Computed values

Hf2CrMn in Fm-3m
functional: HSE06
calculated band gap E_g: 0.00 eV

Cu1 K5 O2 Te1 in P4/mmm
functional: r2SCAN
average volume per atom: 28.8 Å³/atom

Hg3 S4 Zn1 in P-43m, P-42m-ordered
functional: HSEsol
calculated band gap E_g: 0.90 eV

Zr4NiGaN2 in P-6m2, +1.5% biaxial strain in the (0001) plane
functional: SOGGA
average volume per atom: 15.3 Å³/atom

S2 Sc2 Se1 in Immm, [001], [100] shear strain component = +1.5%
functional: WC
calculated band gap E_g: 1.15 eV

C3H3IN2O3 in P21/m, at a pressure of 3 GPa
functional: HSE06+D3(BJ)
average volume per atom: 10.9 Å³/atom

Cd2 S2 Se1 Te1 Zn2 in Ama2
functional: HSE06
lowest photon energy hν with α ≥ 10 μm⁻¹: 3.287 eV
optical reflectivity at a wavelength of 589 nm: 20.30 %
index of refraction n for 589 nm light: 2.635
k at 589 nm: 0.111
index of refraction n for 193 nm light: 2.402
k at 193 nm: 2.120

A15 V3Ir in Pm-3n
functional: optB88-vdW
remark: doubtful
density of electronic states g(E) within roughly 0.2 eV on either side of the Fermi level: 0.758 states/eV per atom